## Nb at the bcc Mo Σ17 (530)[001] symmetric tilt grain boundary, 1 solute atom per 0.87 nm²
r2SCAN results
remark: only its sign was checked against measurements
Rice-Wang change in the work of separation per solute atom (negative if embrittling) (solute left where the cleavage finds it): 0.07 eV
change in the work of separation per area (solute left where the cleavage finds it): 0.01 J/m²